Calculated properties

Q: What does B3LYP-D4/C-PCM give for the intermediate for Hf-O bond breaking in aqueous HF etching of HfO<sub>2</sub> (cluster model Hf(OH)<sub>3</sub>-OHf(OH)<sub>3</sub>) (2 further explicit waters, etchant at 1 mol/L, a path on which the metal first binds the new group; at this point: with the bond whole and a new group other than water on the metal)?
A: The Hf(central)–O(leaving) bond length is 2.154 angstrom, the internuclear separation R(Hf–F) of the new bond is 2.006 angstrom and the bond angle between the newly attached and departing groups is 158 deg.